Calculated properties

Q: What does HSE06 on r2SCAN geometries give for an O atom (bonded to 1 Ga and 2 Zn at 1.84 to 2.03 Å) in amorphous In-Ga-Zn oxide (In:Ga:Zn = 5:1:6) (defect-free, quenched sample 7) (remark: such values missed their lab check; a learned potential made the glass)?
A: The C_Q(¹⁷O) is 2.55 MHz.

Task: estimate the r2SCAN+rVV10 result for an unsupported 6-cation-layer Hf₀.₅Zr₀.₅O₂ (001) slab cleaved from the antipolar Pbca phase (indexed on a 10.0 × 5.2 × 5.1 Å cell, Hf and Zr in alternate planes, bare, doped with 1 Si for Hf per 53 Å² cell, dopants in the outermost cation layer) (remark: this method missed its lab check).
Answer: dopant segregation energy referenced to the film's central layers (negative when segregation is favoured) -2.496 eV per Si